DD-RSH-CAM run on alpha-quartz germanium dioxide (P3_121, trigonal), argon interstitial finished: distance from the Ar atom to its nearest neighbour, O (charge 0) = 2.54 Å